With r2SCAN+rVV10, we obtain for NaIn5S8 in R-3m a modulus of rigidity (G) of 24 GPa and a modulus of elasticity of 65 GPa.
Calculations on Sc2Cu2P3 in C2/m with r2SCAN yield a modulus of rigidity (G) of 64 GPa and a modulus of elasticity of 160 GPa.